With DFT (r2SCAN), we obtain for Pd2P2O7 [C2/c] a mass per unit volume of 4.61 g/cm^3, an energy above the convex hull of competing phases of -2 meV per atom and an energy of cohesion of 4.81 eV/atom. Calculations on AlGaAgKO₄ [#4] with r2SCAN+rVV10 yield a formation energy of -2.1 eV/atom. With DFT (r2SCAN), we obtain for Ga₃Co₄Ta [#139] a net spin moment of 0.3 μ_B/atom. With r2SCAN+U, we obtain for bixbyite titanium sesquioxide a formation energy of -3.1 eV/atom. Experiment gives Ti2O3 (s-A (low-temperature), R-3c) a formation enthalpy of -1520.8 kJ/mol (298 K). With DFT (r2SCAN), we obtain for the (211) Hg₂GeSiP₄ surface [#82] a specific surface energy of 0.7 J/m2. Calculations on cinnabar-type mercuric selenide (temperature: 300) with r2SCAN+rVV10 yield a highest principal lattice thermal conductivity (LTC) at 300 K from an r2SCAN phonon BTE calculation of 0.83 W/(m·K), a Tr(κL)/3 of the isotopically pure material at 300 K (BTE, r2SCAN functional) of 0.67 W/(m·K), a r2SCAN BTE 4ph share of heat-carrying phonon scattering at T = 300 K of 27.2 %, a Λ50 at 300 K (phonon BTE, r2SCAN) of 11.4 nm, a κL along a at 300 K (BTE, r2SCAN) of 0.59 W/(m·K) and a lattice thermal conductivity along the b axis at 300 K (BTE, r2SCAN) of 0.59 W/(m·K). As measured, HgSe (F-43m) has a thermal conductivity of 1 W/(m K) (300 K). With r2SCAN+U, we obtain for Ba2V3O9 [P21] a formation energy of -2.9 eV/atom. Calculations on BiLiSiS₄ [#125] (wavelength: 355, thickness: 2000, diameter: 80, bias: 5, gap: HSE06, bands: semilocal) with a photodiode's simulation (drift-diffusion, with HSE06's gap and AMSET on r2SCAN's bands) yield a photodetector bandwidth of 0.87 GHz, a quantum efficiency η at λ = 355 nm of 100 %, an efficiency-bandwidth product of 0.87 GHz and a saturation photocurrent per unit area of 288.8 A/cm². With r2SCAN+U, we obtain for Na3Cu2AuO6 [C2/m] a calculated electronic band gap of 0.8 eV. With PBEsol+DMFT at 600 K, paramagnetic, with an assumed rate for phonons, we obtain for Ti₃MnMg₂O₈ [#160] (double counting: following, bands: pbesol, kelvin: 600) (remark: with mostly assumed scattering) an electrical resistivity at 600 K from dynamical mean-field theory of 337 μΩ-cm and a DMFT Seebeck coefficient at 600 K of -52 uV/K. Calculations on AuSi₂AsP₂ [#36] with HSEsol (remark: without LO-TO splitting) yield a highest-frequency Γ mode without LO–TO splitting of 521 cm⁻¹. Calculations on IrAlSr₂AsO₃ [#129] (spin-orbit: if heavy) with Eliashberg theory (on r2SCAN's linear response, with PBEsol's spin-orbit correction) yield a clean-limit coherence length (r2SCAN, with any SOC correction) of 40 nm, a relative spread of the superconducting gap over the Fermi surface (r2SCAN, with any SOC correction) of 15 % and a λ⟨ω²⟩ (r2SCAN, with any SOC correction) of 222 meV². With DFT (r2SCAN), we obtain for Zn₃Cu₁₁GeS₁₅ [#8] a formation energy of -0.4 eV/atom. Calculations on TaPtLaO₆ [#149] with DFT (r2SCAN) yield a volume per atom of 14 Å³ per atom. With r2SCAN+rVV10, we obtain for the (103) surface of PbMo3Te3 [Imma] a specific surface energy of 0.3 J/m2. With HSE06 with spin-orbit coupling where it matters, over all directions, we obtain for IrSiSe [#14] (carriers: electrons) an effective mass of electrons of 0.54 m_e. Calculations on Cs2LiPd3RhTe6 [R-3m] with r2SCAN+rVV10 yield a net spin moment of 0.0 μ_B/atom. With DFT (r2SCAN), we obtain for RuPd₃O₈ [#166] (remark: the magnetic order is undecided) a net spin moment of 0.2 μ_B/atom. With DFT (r2SCAN), we obtain for SnTi₂O₆ [#60] a formation energy of -2.8 eV/atom. With DFT (r2SCAN), we obtain for Al₂LiAsS₂ [#119] a net spin moment of 0.0 μ_B/atom. Calculations on BiRb₂ [#62] with DFT (r2SCAN) yield a volume per atom of 46 Å³ per atom. With DFT (r2SCAN), we obtain for the (111̄) Pt₅Mg₆H₇ surface [#12] a specific surface energy of 0.8 J/m2. With DFT (r2SCAN), we obtain for Zn₃Tl₂Te₄ [#15] a G of 19 GPa and a Young's modulus (Y) of 47 GPa. Calculations on LaY3Sb4 [Pm-3m] with Meep, on r2SCAN yield a wire grid polarizer contrast ratio at 365 nm of 27.6 dB and a wire grid polarizer transmission (365 nm) of 66 %.